Relaxed structures from a DFT study of Ti substituting for Ni at the (111) twin boundary in MnP-type NiSi

They can include metastable forms and reference structures, such as a clean host or a free molecule. Learned potentials proposed many of the starting structures, and made any amorphous part.

A periodic cell (Ni119Si120Ti), relaxed in r2SCAN with the first 42 atoms held:
240
Lattice="10.3848 6.2326 0 -7.9396 6.2326 0 0 0 25.4229" pbc="T T T"
Ni 0.103 1.314 0
Ni -0.793 5.013 0
Ni 5.316 5.013 0
Ni -1.729 7.547 0
Ni 4.38 7.547 0
Ni 3.484 11.246 0
Si -4.029 7.242 1.133
Si 2.079 7.241 1.133
Si 8.188 7.241 1.133
Ni 2.18 2.553 1.3
Si -0.035 3.245 1.3
Si -2.482 4.264 1.333
Si 3.626 4.264 1.333
Ni 0.349 8.785 1.3
Ni 6.457 8.785 1.3
Si -1.867 9.478 1.3
Si 4.241 9.478 1.3
Si 1.794 10.497 1.333
Ni -4.705 5.041 1.553
Ni 1.403 5.041 1.553
Ni 7.512 5.041 1.553
Si -6.441 6.582 1.653
Si -0.333 6.581 1.653
Si 5.776 6.581 1.653
Si -6.441 6.582 23.769
Si -0.333 6.581 23.769
Si 5.776 6.581 23.769
Ni -4.705 5.041 23.87
Ni 1.403 5.041 23.87
Ni 7.512 5.041 23.87
Ni 2.18 2.553 24.123
Si -0.035 3.245 24.123
Si -2.482 4.264 24.09
Si 3.626 4.264 24.09
Ni 0.349 8.785 24.123
Ni 6.457 8.785 24.123
Si -1.867 9.478 24.123
Si 4.241 9.478 24.123
Si 1.794 10.497 24.09
Si -4.029 7.242 24.29
Si 2.079 7.241 24.29
Si 8.188 7.241 24.29
Ni -2.554 6.247 2.484
Ni 3.553 6.247 2.485
Ni 9.663 6.246 2.483
Ni -1.698 2.527 2.756
Ni -3.526 8.759 2.757
Ni 2.58 8.759 2.754
Si 2.137 2.177 3.501
Si 0.303 8.41 3.5
Si 6.416 8.409 3.503
Ni 0.424 3.696 3.667
Ni -1.406 9.928 3.674
Ni 4.704 9.929 3.665
Si -4.289 5.482 3.808
Si 1.818 5.479 3.805
Si 7.927 5.481 3.807
Si -1.826 4.499 3.887
Si 4.284 4.499 3.887
Si 2.452 10.729 3.885
Ni -6.523 6.241 3.998
Ni -0.414 6.244 3.998
Ni 5.696 6.242 3.998
Si -0.304 1.536 4.242
Si 3.975 7.768 4.241
Si -2.136 7.767 4.253
Ni -4.39 7.482 4.987
Ni 1.718 7.479 4.981
Ni 7.827 7.479 4.989
Ni -3.541 3.744 5.243
Ni 2.566 3.739 5.237
Ni 0.734 9.973 5.238
Si 4.579 9.665 5.947
Si 0.307 3.434 5.951
Si -1.524 9.672 5.961
Ni -1.399 4.967 6.172
Ni 4.709 4.965 6.176
Ni 2.874 11.194 6.171
Si -6.111 6.723 6.308
Si -0.009 6.735 6.305
Si 6.1 6.734 6.311
Si -3.649 5.737 6.39
Si 2.451 5.731 6.379
Si 8.559 5.73 6.395
Ni -0.424 1.263 6.53
Ni -2.263 7.505 6.548
Ni 3.845 7.498 6.525
Si -2.132 2.795 6.749
Si 3.971 2.8 6.746
Si 2.137 9.023 6.747
Ni 1.715 2.484 7.454
Ni -0.121 8.722 7.463
Ni 5.994 8.73 7.452
Ni -5.368 4.972 7.705
Ni 0.723 4.983 7.706
Ni 6.837 4.984 7.727
Si -1.519 4.691 8.461
Si 4.576 4.687 8.471
Si 2.765 10.913 8.457
Ni -3.238 6.214 8.71
Ni 2.846 6.226 8.671
Ni 8.988 6.21 8.703
Si 0.007 1.731 8.815
Si 4.292 7.937 8.808
Si -1.842 7.993 8.846
Si -5.476 6.968 8.877
Si 0.618 6.985 8.884
Si 6.753 6.992 8.87
Ni -2.236 2.53 9.035
Ni 3.853 2.518 9.027
Ni 2.021 8.762 9.034
Si -3.958 4.042 9.2
Si 2.147 4.053 9.183
Si 0.293 10.27 9.2
Ni -0.106 3.708 9.947
Ni 4.158 9.905 9.938
Ni 5.923 3.711 10.047
Ni -7.198 6.211 10.216
Ni -1.101 6.214 10.218
Ni 5.049 6.212 10.193
Si -3.324 5.831 11.043
Si 2.76 5.933 10.982
Si 8.941 5.893 11.046
Ni -5.075 7.37 11.13
Ni 1.032 7.435 11.138
Ni 7.187 7.437 11.143
Si 0.681 1.979 11.372
Si 4.296 2.857 11.448
Si -1.772 2.993 11.405
Ni -4.015 3.637 11.404
Ni 2.121 3.706 11.403
Si -1.167 8.189 11.398
Si 4.915 8.153 11.399
Si 2.497 9.24 11.398
Ni 0.308 9.901 11.399
Si 6.631 5.264 11.533
Si -5.741 5.182 11.575
Si 0.376 5.232 11.577
Ni -1.006 1.231 12.711
Ni -1.916 4.892 12.711
Ti 4.378 5.095 12.711
Ni -2.834 7.336 12.711
Ni 3.153 7.493 12.711
Ni 2.375 11.169 12.71
Si -5.74 5.182 13.847
Si 0.377 5.233 13.845
Si 6.631 5.264 13.89
Si 0.682 1.978 14.05
Si 4.296 2.858 13.975
Si -1.772 2.993 14.017
Ni -4.015 3.636 14.019
Ni 2.121 3.705 14.02
Si -1.167 8.188 14.024
Si 4.916 8.151 14.023
Si 2.497 9.24 14.025
Ni 0.307 9.9 14.022
Ni -5.075 7.369 14.293
Ni 1.032 7.435 14.285
Ni 7.188 7.436 14.28
Si -3.323 5.831 14.379
Si 2.761 5.932 14.44
Si 8.942 5.892 14.375
Ni -7.198 6.21 15.208
Ni -1.1 6.213 15.206
Ni 5.049 6.211 15.23
Ni 5.925 3.71 15.376
Ni -0.106 3.707 15.475
Ni 4.159 9.904 15.484
Si -3.957 4.042 16.222
Si 2.148 4.052 16.239
Si 0.294 10.268 16.222
Ni -2.236 2.53 16.387
Ni 3.853 2.518 16.395
Ni 2.022 8.761 16.389
Si -5.475 6.967 16.547
Si 0.618 6.985 16.538
Si 0.007 1.73 16.608
Si 6.753 6.992 16.552
Si 4.292 7.936 16.615
Si -1.842 7.992 16.577
Ni -3.238 6.214 16.713
Ni 8.989 6.209 16.719
Ni 2.846 6.225 16.752
Si -1.519 4.689 16.962
Si 4.577 4.686 16.952
Si 2.766 10.912 16.965
Ni -5.367 4.972 17.718
Ni 0.723 4.983 17.717
Ni 6.838 4.984 17.695
Ni 1.715 2.483 17.97
Ni -0.12 8.721 17.959
Ni 5.994 8.729 17.971
Si -2.132 2.795 18.674
Si 3.971 2.8 18.677
Si 2.138 9.023 18.675
Ni -0.424 1.263 18.894
Ni -2.263 7.505 18.875
Ni 3.846 7.497 18.898
Si -3.649 5.737 19.033
Si 2.451 5.731 19.043
Si 8.559 5.73 19.027
Si -6.111 6.723 19.115
Si -0.008 6.735 19.118
Si 6.1 6.733 19.112
Ni 4.71 4.964 19.247
Ni -1.399 4.967 19.25
Ni 2.874 11.194 19.251
Si 0.307 3.434 19.473
Si -1.523 9.672 19.462
Si 4.579 9.664 19.476
Ni -3.541 3.743 20.18
Ni 2.566 3.74 20.186
Ni 0.734 9.972 20.184
Ni -4.391 7.482 20.436
Ni 1.718 7.478 20.442
Ni 7.827 7.479 20.433
Si -0.304 1.536 21.18
Si -2.136 7.768 21.17
Si 3.975 7.769 21.182
Ni -6.523 6.241 21.424
Ni -0.414 6.244 21.424
Ni 5.697 6.241 21.424
Si -1.825 4.499 21.535
Si 4.284 4.499 21.536
Si 2.452 10.729 21.537
Si -4.289 5.481 21.615
Si 1.818 5.479 21.618
Si 7.928 5.48 21.615
Ni 0.424 3.696 21.757
Ni -1.406 9.928 21.75
Ni 4.704 9.929 21.759
Si 2.136 2.176 21.922
Si 0.304 8.409 21.923
Si 6.416 8.409 21.92
Ni -1.699 2.527 22.667
Ni -3.526 8.759 22.666
Ni 2.579 8.759 22.669
Ni -2.554 6.247 22.938
Ni 3.554 6.247 22.938
Ni 9.663 6.246 22.94

A periodic cell (Ni119Si120Ti), relaxed in r2SCAN with the first 42 atoms held:
240
Lattice="10.3848 6.2326 0 -7.9396 6.2326 0 0 0 25.4229" pbc="T T T"
Ni 0.103 1.314 0
Ni -0.793 5.013 0
Ni 5.316 5.013 0
Ni -1.729 7.547 0
Ni 4.38 7.547 0
Ni 3.484 11.246 0
Si -4.029 7.242 1.133
Si 2.079 7.241 1.133
Si 8.188 7.241 1.133
Ni 2.18 2.553 1.3
Si -0.035 3.245 1.3
Si -2.482 4.264 1.333
Si 3.626 4.264 1.333
Ni 0.349 8.785 1.3
Ni 6.457 8.785 1.3
Si -1.867 9.478 1.3
Si 4.241 9.478 1.3
Si 1.794 10.497 1.333
Ni -4.705 5.041 1.553
Ni 1.403 5.041 1.553
Ni 7.512 5.041 1.553
Si -6.441 6.582 1.653
Si -0.333 6.581 1.653
Si 5.776 6.581 1.653
Si -6.441 6.582 23.769
Si -0.333 6.581 23.769
Si 5.776 6.581 23.769
Ni -4.705 5.041 23.87
Ni 1.403 5.041 23.87
Ni 7.512 5.041 23.87
Ni 2.18 2.553 24.123
Si -0.035 3.245 24.123
Si -2.482 4.264 24.09
Si 3.626 4.264 24.09
Ni 0.349 8.785 24.123
Ni 6.457 8.785 24.123
Si -1.867 9.478 24.123
Si 4.241 9.478 24.123
Si 1.794 10.497 24.09
Si -4.029 7.242 24.29
Si 2.079 7.241 24.29
Si 8.188 7.241 24.29
Ni -2.555 6.247 2.484
Ni 3.553 6.245 2.485
Ni 9.66 6.246 2.488
Ni -1.699 2.526 2.756
Ni -3.529 8.758 2.758
Ni 2.577 8.76 2.756
Si 2.138 2.173 3.504
Si 0.303 8.408 3.502
Si 6.41 8.407 3.502
Ni 0.426 3.694 3.667
Ni -1.409 9.925 3.675
Ni 4.699 9.929 3.672
Si -4.293 5.482 3.81
Si 1.817 5.479 3.808
Si 7.922 5.479 3.809
Si -1.828 4.498 3.882
Si 4.278 4.495 3.886
Si 2.448 10.731 3.889
Ni -6.524 6.243 4.004
Ni -0.416 6.241 3.999
Ni 5.69 6.24 4
Si -0.306 1.535 4.247
Si 3.968 7.768 4.243
Si -2.14 7.763 4.25
Ni -4.394 7.477 4.997
Ni 1.712 7.478 4.99
Ni 7.82 7.476 4.99
Ni -3.546 3.738 5.235
Ni 2.565 3.735 5.244
Ni 0.729 9.971 5.242
Si 0.306 3.432 5.952
Si -1.53 9.659 5.958
Si 4.578 9.669 5.956
Ni -1.405 4.963 6.162
Ni 4.701 4.953 6.169
Ni 2.87 11.198 6.174
Si -6.115 6.728 6.33
Si -0.014 6.731 6.313
Si 6.097 6.718 6.311
Si -3.663 5.726 6.4
Si 2.443 5.726 6.387
Si 8.558 5.729 6.398
Ni -0.433 1.262 6.533
Ni -2.271 7.491 6.542
Ni 3.839 7.49 6.526
Si -2.143 2.794 6.743
Si 3.962 2.784 6.769
Si 2.135 9.029 6.752
Ni 1.708 2.485 7.469
Ni -0.13 8.716 7.471
Ni 5.98 8.711 7.457
Ni -5.392 4.988 7.723
Ni 0.718 4.983 7.71
Ni 6.84 4.97 7.72
Si -1.562 4.719 8.438
Si 4.573 4.674 8.451
Si 2.75 10.937 8.47
Ni -3.283 6.228 8.739
Ni 2.847 6.202 8.698
Ni 8.974 6.22 8.722
Si -0.019 1.75 8.798
Si 4.276 7.91 8.8
Si -1.851 7.954 8.825
Si 0.616 6.977 8.904
Si 6.736 6.966 8.891
Ni -2.281 2.537 9.021
Si -5.492 6.976 8.969
Ni 2.024 8.759 9.03
Ni 3.829 2.528 9.079
Si 2.119 4.046 9.2
Si -3.974 4.054 9.189
Si 0.32 10.278 9.209
Ni 5.994 3.698 9.931
Ni -0.178 3.753 9.917
Ni 4.156 9.871 9.892
Ni -1.138 6.219 10.233
Ni 5.003 6.17 10.209
Ni -7.226 6.258 10.261
Si -3.381 5.846 11.078
Si 2.777 5.894 11.055
Si 8.887 5.86 11.067
Ni 1.055 7.442 11.146
Ni 7.149 7.384 11.139
Si 0.466 2.082 11.292
Si -1.83 2.985 11.403
Si 4.364 3.083 11.405
Ni -4.012 3.598 11.38
Ni 2.072 3.721 11.395
Si 4.925 8.137 11.364
Si -1.149 8.204 11.37
Si 2.509 9.217 11.405
Ni 0.296 9.906 11.421
Si -5.793 5.032 11.556
Si 6.484 5.199 11.582
Si 0.363 5.261 11.563
Ti -5.269 7.446 11.944
Ni -1.059 1.224 12.716
Ni -1.907 4.916 12.69
Ni 4.205 4.954 12.728
Ni -2.809 7.442 12.708
Ni 3.245 7.451 12.718
Ni 2.389 11.141 12.725
Si 0.398 5.209 13.83
Si 6.511 5.231 13.85
Si -5.73 5.255 13.832
Si 0.675 1.94 14.038
Si -1.792 2.99 14.02
Si 4.341 2.986 14.002
Ni 2.131 3.648 13.979
Ni -4.016 3.683 13.988
Si -1.129 8.214 14.035
Si 4.941 8.193 14.046
Si 2.502 9.21 14.02
Ni 0.304 9.92 14.02
Si -3.286 5.844 14.342
Ni 1.072 7.407 14.269
Ni 7.163 7.427 14.279
Si 2.802 5.866 14.372
Si 8.918 5.892 14.378
Ni -4.972 7.399 14.393
Ni -7.197 6.206 15.236
Ni -1.082 6.22 15.18
Ni 5.021 6.213 15.202
Ni -0.116 3.699 15.454
Ni 5.994 3.705 15.463
Ni 4.16 9.943 15.472
Si -3.959 4.039 16.209
Si 2.157 4.039 16.199
Si 0.325 10.289 16.223
Ni -2.237 2.532 16.39
Ni 3.878 2.527 16.412
Ni 2.039 8.768 16.385
Si 0.646 6.98 16.522
Si 6.749 6.983 16.528
Si 0.011 1.733 16.596
Si -5.492 6.982 16.61
Si -1.81 7.967 16.593
Si 4.284 7.964 16.597
Ni -3.247 6.227 16.67
Ni 2.876 6.212 16.709
Ni 8.977 6.221 16.729
Si -1.516 4.7 16.943
Si 4.597 4.684 16.963
Si 2.765 10.922 16.977
Ni -5.358 4.97 17.722
Ni 0.742 4.979 17.693
Ni 6.851 4.985 17.706
Ni 1.718 2.498 17.971
Ni -0.105 8.72 17.96
Ni 5.999 8.72 17.957
Si -2.127 2.8 18.672
Si 3.979 2.802 18.685
Si 2.15 9.03 18.674
Ni -0.424 1.269 18.891
Ni -2.255 7.501 18.877
Ni 3.854 7.494 18.885
Si -3.642 5.739 19.023
Si 2.46 5.729 19.024
Si 8.572 5.733 19.035
Si -6.108 6.731 19.123
Si 0 6.726 19.1
Si 6.111 6.732 19.11
Ni -1.397 4.969 19.238
Ni 4.717 4.97 19.251
Ni 2.884 11.196 19.262
Si 0.31 3.443 19.471
Si -1.514 9.67 19.464
Si 4.587 9.659 19.47
Ni -3.539 3.744 20.174
Ni 2.57 3.744 20.186
Ni 0.742 9.973 20.186
Ni -4.382 7.48 20.44
Ni 1.718 7.478 20.429
Ni 7.83 7.482 20.434
Si -0.3 1.54 21.177
Si -2.13 7.771 21.172
Si 3.974 7.767 21.175
Ni -6.518 6.243 21.426
Ni -0.41 6.244 21.417
Ni 5.698 6.244 21.422
Si -1.821 4.499 21.529
Si 4.287 4.501 21.538
Si 2.455 10.732 21.541
Si -4.286 5.48 21.616
Si 1.822 5.483 21.614
Si 7.929 5.482 21.615
Ni 0.43 3.697 21.756
Ni -1.403 9.929 21.752
Ni 4.705 9.928 21.753
Si 2.142 2.178 21.922
Si 0.308 8.408 21.921
Si 6.418 8.411 21.92
Ni -1.696 2.529 22.666
Ni -3.525 8.76 22.666
Ni 2.582 8.759 22.667
Ni -2.551 6.247 22.938
Ni 3.556 6.248 22.939
Ni 9.664 6.249 22.938

A periodic cell (Ni119Si120Ti), relaxed in r2SCAN with the first 42 atoms held:
240
Lattice="10.3848 6.2326 0 -7.9396 6.2326 0 0 0 25.4229" pbc="T T T"
Ni 0.103 1.314 0
Ni -0.793 5.013 0
Ni 5.316 5.013 0
Ni -1.729 7.547 0
Ni 4.38 7.547 0
Ni 3.484 11.246 0
Si -4.029 7.242 1.133
Si 2.079 7.241 1.133
Si 8.188 7.241 1.133
Ni 2.18 2.553 1.3
Si -0.035 3.245 1.3
Si -2.482 4.264 1.333
Si 3.626 4.264 1.333
Ni 0.349 8.785 1.3
Ni 6.457 8.785 1.3
Si -1.867 9.478 1.3
Si 4.241 9.478 1.3
Si 1.794 10.497 1.333
Ni -4.705 5.041 1.553
Ni 1.403 5.041 1.553
Ni 7.512 5.041 1.553
Si -6.441 6.582 1.653
Si -0.333 6.581 1.653
Si 5.776 6.581 1.653
Si -6.441 6.582 23.769
Si -0.333 6.581 23.769
Si 5.776 6.581 23.769
Ni -4.705 5.041 23.87
Ni 1.403 5.041 23.87
Ni 7.512 5.041 23.87
Ni 2.18 2.553 24.123
Si -0.035 3.245 24.123
Si -2.482 4.264 24.09
Si 3.626 4.264 24.09
Ni 0.349 8.785 24.123
Ni 6.457 8.785 24.123
Si -1.867 9.478 24.123
Si 4.241 9.478 24.123
Si 1.794 10.497 24.09
Si -4.029 7.242 24.29
Si 2.079 7.241 24.29
Si 8.188 7.241 24.29
Ni -2.551 6.245 2.482
Ni 3.556 6.245 2.483
Ni 9.664 6.248 2.483
Ni -1.693 2.526 2.756
Ni -3.526 8.758 2.756
Ni 2.583 8.758 2.755
Si 2.146 2.173 3.505
Si 0.311 8.402 3.5
Si 6.42 8.406 3.501
Ni 0.432 3.692 3.673
Ni -1.401 9.925 3.665
Ni 4.71 9.926 3.668
Si -4.282 5.479 3.81
Si 1.827 5.471 3.809
Si 7.931 5.477 3.804
Si -1.818 4.496 3.888
Si 4.289 4.496 3.885
Si 2.458 10.731 3.877
Ni -6.512 6.24 3.997
Ni -0.406 6.237 4.001
Ni 5.7 6.239 3.997
Si -0.294 1.536 4.244
Si -2.127 7.766 4.238
Si 3.979 7.765 4.241
Ni -4.378 7.477 4.993
Ni 1.725 7.468 4.984
Ni 7.835 7.477 4.984
Ni -3.532 3.736 5.24
Ni 2.583 3.731 5.244
Ni 0.742 9.966 5.231
Si -1.518 9.657 5.948
Si 0.329 3.432 5.964
Si 4.6 9.657 5.95
Ni 2.898 11.192 6.149
Ni -1.383 4.955 6.18
Ni 4.722 4.955 6.168
Si -6.099 6.731 6.314
Si 0.01 6.717 6.318
Si 6.115 6.72 6.307
Si -3.637 5.727 6.392
Si 2.466 5.717 6.393
Si 8.578 5.724 6.376
Ni -0.415 1.257 6.526
Ni -2.244 7.489 6.521
Ni 3.859 7.487 6.523
Si -2.12 2.79 6.745
Si 2.152 9.017 6.728
Si 3.98 2.784 6.779
Ni 1.733 2.489 7.473
Ni -0.109 8.716 7.455
Ni 6.011 8.713 7.455
Ni -5.354 4.974 7.714
Ni 0.758 4.969 7.739
Ni 6.86 4.972 7.703
Si 2.764 10.887 8.414
Si -1.492 4.667 8.476
Si 4.591 4.685 8.452
Ni -3.225 6.199 8.711
Ni 2.875 6.219 8.689
Ni 8.981 6.202 8.678
Si 0.022 1.701 8.805
Si 4.299 7.945 8.803
Si -1.842 7.964 8.791
Si -5.453 6.982 8.887
Si 0.641 6.978 8.879
Si 6.763 6.971 8.885
Ni -2.221 2.518 9.033
Ni 2.044 8.751 9.008
Ni 3.837 2.562 9.09
Si -3.945 4.026 9.206
Si 0.348 10.277 9.192
Si 2.129 4.075 9.325
Ni 6.045 3.708 9.902
Ni 4.163 9.907 9.925
Ni -0.106 3.645 9.996
Ni -7.191 6.123 10.144
Ni -1.113 6.235 10.199
Ni 5.027 6.207 10.195
Si 2.783 5.91 11.027
Si 8.916 5.886 11.037
Si -3.304 5.828 11.061
Ni -5.019 7.348 11.13
Ni 7.159 7.408 11.139
Ni 1.05 7.462 11.123
Si 0.578 1.781 11.324
Si 4.486 2.918 11.357
Si -1.794 2.976 11.434
Ni -3.998 3.637 11.411
Si -1.135 8.206 11.389
Si 4.931 8.173 11.363
Si 2.51 9.223 11.394
Ni 0.304 9.927 11.404
Si -5.723 5.184 11.555
Si 6.507 5.219 11.555
Si 0.321 5.289 11.558
Ti 2.127 3.582 11.872
Ni -1.098 1.186 12.733
Ni -1.919 4.915 12.742
Ni 4.256 4.941 12.671
Ni -2.84 7.419 12.712
Ni 3.243 7.45 12.707
Ni 2.343 11.145 12.718
Si 0.417 5.129 13.834
Si -5.747 5.221 13.825
Si 6.484 5.216 13.832
Si 0.645 1.978 13.975
Si -1.79 2.978 14.036
Si 4.3 2.984 13.965
Ni -4.01 3.675 14.011
Si 4.933 8.198 14.036
Si 2.475 9.198 14.006
Ni 0.266 9.888 14.007
Si -1.174 8.179 14.058
Ni -5.074 7.414 14.237
Ni 1.055 7.375 14.245
Ni 2.124 3.621 14.258
Ni 7.146 7.411 14.283
Si 2.802 5.847 14.359
Si -3.338 5.877 14.366
Si 8.877 5.855 14.378
Ni -7.226 6.225 15.173
Ni -1.091 6.19 15.174
Ni 5.005 6.216 15.188
Ni -0.143 3.695 15.519
Ni 5.964 3.698 15.45
Ni 4.138 9.936 15.455
Si -3.978 4.051 16.214
Si 0.3 10.278 16.211
Ni -2.262 2.535 16.396
Ni 3.829 2.552 16.359
Si 2.14 4.086 16.377
Ni 2.013 8.76 16.376
Si -5.493 6.989 16.505
Si 0.619 6.972 16.512
Si 6.732 6.98 16.529
Si -0.003 1.72 16.604
Si -1.853 7.957 16.585
Si 4.273 7.972 16.596
Ni -3.262 6.22 16.705
Ni 2.858 6.243 16.733
Ni 8.963 6.215 16.713
Si 2.746 10.925 16.947
Si -1.541 4.703 16.97
Si 4.59 4.707 16.961
Ni -5.391 4.984 17.697
Ni 6.833 4.981 17.703
Ni 0.698 5.003 17.763
Ni -0.134 8.719 17.943
Ni 1.694 2.475 18
Ni 5.987 8.723 17.956
Si -2.143 2.798 18.68
Si 3.959 2.803 18.654
Si 2.131 9.024 18.663
Ni -0.44 1.263 18.895
Ni -2.274 7.501 18.879
Ni 3.847 7.506 18.89
Si -3.667 5.733 19.021
Si 2.453 5.745 19.046
Si 8.553 5.732 19.028
Si -6.126 6.715 19.113
Si 6.098 6.732 19.111
Si -0.024 6.751 19.126
Ni 2.865 11.192 19.243
Ni -1.415 4.973 19.26
Ni 4.708 4.967 19.258
Si 0.286 3.433 19.491
Si -1.532 9.664 19.459
Si 4.579 9.671 19.465
Ni -3.55 3.745 20.183
Ni 2.563 3.746 20.189
Ni 0.728 9.973 20.174
Ni -4.402 7.484 20.42
Ni 1.712 7.489 20.44
Ni 7.82 7.479 20.436
Si -0.31 1.532 21.183
Si -2.144 7.768 21.17
Si 3.971 7.773 21.176
Ni -6.526 6.24 21.424
Ni -0.42 6.246 21.427
Ni 5.692 6.245 21.424
Si -1.829 4.499 21.539
Si 4.279 4.503 21.539
Si 2.446 10.728 21.53
Si -4.294 5.488 21.612
Si 1.812 5.486 21.619
Si 7.922 5.48 21.615
Ni -1.414 9.929 21.745
Ni 0.424 3.695 21.765
Ni 4.7 9.931 21.753
Si 2.134 2.174 21.921
Si 0.299 8.415 21.923
Si 6.41 8.411 21.921
Ni -1.701 2.527 22.67
Ni -3.533 8.761 22.663
Ni 2.578 8.762 22.668
Ni -2.557 6.248 22.938
Ni 3.553 6.249 22.938
Ni 9.659 6.244 22.938
